First-principles data

α-cristobalite SiO2(101) with 4.9 single silanols per nm², reaction O-Si(SiCl3)Cl(OH)* + H2O → O-Si(SiCl3)(OH)2* + HCl (co-reactant's ligand exchange; following O-H* + Si2Cl6 → O-Si(SiCl3)Cl2* + HCl and then O-Si(SiCl3)Cl2* + H2O → O-Si(SiCl3)Cl(OH)* + HCl; the grafted Si is bonded to one O of the surface; SiCl3 = trichlorosilyl), 1.63 nm² cell by transition-state theory on rev-vdW-DF2//r2SCAN+rVV10 (remark: r2SCAN+rVV10 missed its lab check on barriers; a higher saddle may lie on the way; a lower path may exist) => log10(k_f/s⁻¹) at 300 °C starting from the adsorbed pre-reaction complex 2.1, log10(k_f/s⁻¹) at 400 °C starting from the adsorbed pre-reaction complex 3.4